First-principles data

1. gas-phase reaction MoO2Br2 + SiCl(OSiH3)3 → MoO(OSi(OSiH3)3)Br2Cl, second reactant: a molecular model of a chloride; surface modeled: silica: r²SCAN-D4//ωB97X-D3(BJ) (remark: not checked against measurements; the new group bends back onto the metal, which a surface may not allow) H(products) − H(reactants) at 298 K -42.8 kJ/mol
2. gas-phase reaction SnMe(NMe2)3 + NH3 → Sn(NH2)(NMe2)3 + CH4: PBE0-D3(BJ) (remark: not checked against measurements) molar enthalpy of reaction, Δ_rH_m, at 298 K -16.1 kJ/mol, entropy of reaction at 298 K and 1 bar -12 J/(mol K)
3. gas-phase ligand exchange Si(CH3)3(N(CH3)2) + BH3 → SiH(CH3)3 + BH2N(CH3)2: ωB97M-V//ωB97X-D3(BJ) (remark: not checked against measurements) H(products) − H(reactants) at 298 K -109.8 kJ/mol, Gibbs free energy of reaction at 100 °C and 1 bar -110.7 kJ/mol, Gibbs free energy of reaction at 200 °C and 1 bar -111.3 kJ/mol, Gibbs free energy of reaction at 300 °C and 1 bar -111.9 kJ/mol, Gibbs free energy of reaction at 400 °C and 1 bar -112.5 kJ/mol
4. gas-phase reaction SbH2(OH) → SbH + H2O: r²SCAN-D4//PBE0-D3(BJ) (remark: not checked against measurements) molar enthalpy of reaction, Δ_rH_m, at 298 K 86.5 kJ/mol
5. gas-phase reaction HfCp2Cl2 + cyclo[OSiH2OSiH2OSiH2] → Hf(OSiH2OSiH2OSiH2Cl)Cp2Cl, second reactant: a molecular model of a siloxane ring of three Si; surface modeled: silica: ωB97M-V//ωB97X-D3(BJ) (remark: not checked against measurements) H(products) − H(reactants) at 298 K -11.1 kJ/mol, Gibbs free energy of reaction at 100 °C and 1 bar 47.7 kJ/mol, Gibbs free energy of reaction at 200 °C and 1 bar 65.0 kJ/mol, Gibbs free energy of reaction at 300 °C and 1 bar 82.3 kJ/mol, Gibbs free energy of reaction at 400 °C and 1 bar 99.7 kJ/mol
6. gas-phase reaction SiI3N(C(CH3)(NCH3))(CH3) → SiI3NHCH3 + CH3NCCH2: ωB97M-V//PBE0-D3(BJ) (remark: not checked against measurements) 298 K enthalpy of reaction 160.8 kJ/mol
7. gas-phase reaction Al(hfac)Cl2 → Al(CF3C(O)CHCO)Cl2 + CF3, hfac: hexafluoroacetylacetonate: RPBE//PBE0-D3(BJ) (remark: not checked against measurements) 298 K enthalpy of reaction 332.8 kJ/mol
8. gas-phase reaction BCl2(NMe2) → BHCl2 + MeN=CH2: ωB97M(2)//PBE0-D3(BJ) (remark: not checked against measurements) molar enthalpy of reaction, Δ_rH_m, at 298 K 232.1 kJ/mol
9. gas-phase reaction ReO3Me + H2O → ReO3(OH) + CH4: PBE0-D3(BJ) (remark: not checked against measurements) molar enthalpy of reaction, Δ_rH_m, at 298 K -48.5 kJ/mol, entropy of reaction at 298 K and 1 bar 1 J/(mol K)
10. gas-phase reaction GaCl2(O2CH) → GaHCl2 + CO2: CCSD(T)//PBE0-D3(BJ) (remark: not checked against measurements) molar enthalpy of reaction, Δ_rH_m, at 298 K 78.4 kJ/mol
11. gas-phase reaction Al(CH3)3 + cyclo[NHSiH2NHSiH2] → Al(cyclo[NSiH2NHSiH2])(CH3)2 + CH4, second reactant: a molecular model of a silazane ring of two Si; surface modeled: silicon nitride: r²SCAN-D4//ωB97X-D3(BJ) (remark: not checked against measurements; a structure keeps a stray imaginary mode) H(products) − H(reactants) at 298 K -126.7 kJ/mol
12. gas-phase reaction Zr(NHtBu)(OMe)3 → Zr(NH2)(OMe)3 + Me2C=CH2: ωB97M(2)//PBE0-D3(BJ) (remark: not checked against measurements) molar enthalpy of reaction, Δ_rH_m, at 298 K 73.9 kJ/mol
13. the gas-phase reaction WO2Cl2 → WOCl2 + O: ωB97M(2)//PBE0-D3(BJ) (remark: not checked against measurements; a ground state's spin is unsure) 298 K enthalpy of reaction 692.3 kJ/mol
14. gas-phase reaction CH3C(O)NCH2 → CH2CO + CH2NH: rev-vdW-DF2//PBE0-D3(BJ) (remark: not checked against measurements) 298 K enthalpy of reaction 115.6 kJ/mol
15. gas-phase reaction Zn(C2H5)I → ZnHI + C2H4: optB88-vdW//PBE0-D3(BJ) (remark: not checked against measurements) 298 K enthalpy of reaction 101.3 kJ/mol
16. gas-phase reaction AlH2(Me-amd) → AlH2(CH3NC(CH3)NCH2) + H, Me-amd: N,N'-dimethylacetamidinate: ωB97M(2)//PBE0-D3(BJ) (remark: not checked against measurements) 298 K enthalpy of reaction 371.0 kJ/mol
17. gas-phase reaction NbMe5 + H2O → NbMe4(OH) + CH4: r²SCAN-D4//PBE0-D3(BJ) (remark: not checked against measurements) molar enthalpy of reaction, Δ_rH_m, at 298 K -167.6 kJ/mol
18. the gas-phase protolysis TiF4 + CH3OH → Ti(CH3O)F3 + HF: CCSD(T)//ωB97X-D3(BJ) (remark: the same calculation in ωB97M-V missed its lab check on transition metals' reaction enthalpies) H(products) − H(reactants) at 298 K 10.2 kJ/mol
19. the gas-phase ligand exchange TiF4 + SiH2Cl2 → TiClF3 + SiH2ClF: PW6B95-D3(BJ)//ωB97X-D3(BJ) (remark: not checked against measurements) H(products) − H(reactants) at 298 K -18.3 kJ/mol
20. the gas-phase reaction Nb(O)Et3 → Nb(O)HEt2 + C2H4: PBE0-D3(BJ) (remark: not checked against measurements) molar enthalpy of reaction, Δ_rH_m, at 298 K 124.8 kJ/mol, entropy of reaction at 298 K and 1 bar 111 J/(mol K)
21. gas-phase reaction PH2(SMe) → PH + MeSH: ωB97M-V//PBE0-D3(BJ) (remark: not checked against measurements) molar enthalpy of reaction, Δ_rH_m, at 298 K 236.6 kJ/mol, ΔG_r at 298 K and 1 bar 192 kJ/mol, ΔG_r at 500 K and 1 bar 162 kJ/mol, ΔG_r at 700 K and 1 bar 132 kJ/mol
22. gas-phase reaction SiH3OH → SiH2O + H2: ωB97M(2)//PBE0-D3(BJ) (remark: not checked against measurements) 298 K enthalpy of reaction 183.6 kJ/mol
23. gas-phase reaction GeMe3(NHEt) → GeHMe3 + HN=CHMe: r²SCAN-D4//PBE0-D3(BJ) (remark: not checked against measurements) molar enthalpy of reaction, Δ_rH_m, at 298 K 98.0 kJ/mol
24. the gas-phase reaction CH2F2 → CHF2 + H: optB88-vdW//PBE0-D3(BJ) (remark: not checked against measurements) 298 K enthalpy of reaction 411.5 kJ/mol
25. gas-phase abstraction Ru(EtCp)(dmpd) + CH3 → Ru(cyclo[C(CH2CH2)CHCHCHCH])(dmpd) + CH4, dmpd: 2,4-dimethylpentadienyl: ωB97M-V//ωB97X-D3(BJ) (remark: this method missed its lab check on transition metals' reaction enthalpies) H(products) − H(reactants) at 298 K 31.4 kJ/mol, Gibbs free energy of reaction at 100 °C and 1 bar 36.3 kJ/mol, Gibbs free energy of reaction at 200 °C and 1 bar 37.7 kJ/mol, Gibbs free energy of reaction at 300 °C and 1 bar 39.1 kJ/mol, Gibbs free energy of reaction at 400 °C and 1 bar 40.6 kJ/mol
26. gas-phase reaction Co(MeCp)2 + HF → Co(MeCp)F + MeCpH: r²SCAN-D4//PBE0-D3(BJ) (remark: not checked against measurements; a ground state's spin is unsure) molar enthalpy of reaction, Δ_rH_m, at 298 K 99.4 kJ/mol
27. the gas-phase reaction HCl + cyclo[OSiH2OSiH2OSiH2OSiH2] → HOSiH2OSiH2OSiH2OSiH2Cl, second reactant: a molecular model of a siloxane ring of four Si; surface modeled: silica: PW6B95-D3(BJ)//ωB97X-D3(BJ) (remark: not checked against measurements) H(products) − H(reactants) at 298 K 4.2 kJ/mol
28. gas-phase reaction SeBr2 + NH3 → SeBr(NH2) + HBr: ωB97M(2)//PBE0-D3(BJ) (remark: not checked against measurements) molar enthalpy of reaction, Δ_rH_m, at 298 K 26.8 kJ/mol
29. gas-phase abstraction Cu(iPr-amd) + CH3 → Cu(CH3CH(CH3)NC(CH3)NC(CH3)CH3) + CH4, iPr-amd: N,N'-diisopropylacetamidinate: ωB97M-V//ωB97X-D3(BJ) (remark: this method missed its lab check on transition metals' reaction enthalpies) H(products) − H(reactants) at 298 K -95.7 kJ/mol, Gibbs free energy of reaction at 100 °C and 1 bar -91.4 kJ/mol, Gibbs free energy of reaction at 200 °C and 1 bar -90.6 kJ/mol, Gibbs free energy of reaction at 300 °C and 1 bar -89.9 kJ/mol, Gibbs free energy of reaction at 400 °C and 1 bar -89.1 kJ/mol
30. gas-phase protolysis Rh(CH2CHCHCH2)Cp + HCOOH → Rh(CH2CHCHCH2)(HCOO) + CpH: ωB97M-V//ωB97X-D3(BJ) (remark: this method missed its lab check on transition metals' reaction enthalpies) H(products) − H(reactants) at 298 K 96.3 kJ/mol, Gibbs free energy of reaction at 100 °C and 1 bar 92.6 kJ/mol, Gibbs free energy of reaction at 200 °C and 1 bar 91.7 kJ/mol, Gibbs free energy of reaction at 300 °C and 1 bar 90.9 kJ/mol, Gibbs free energy of reaction at 400 °C and 1 bar 90.0 kJ/mol
31. gas-phase reaction Rh(CH2CHCH2)(CO)2 → Rh(CO)2 + CH2CHCH2: rev-vdW-DF2//PBE0-D3(BJ) (remark: not checked against measurements) 298 K enthalpy of reaction 319.0 kJ/mol
32. gas-phase reaction Cu(hfac)(vtms) → Cu(hfac) + vtms, hfac: hexafluoroacetylacetonate, vtms: vinyltrimethylsilane, SiC5H12: RPBE//PBE0-D3(BJ) (remark: not checked against measurements) 298 K enthalpy of reaction 151.6 kJ/mol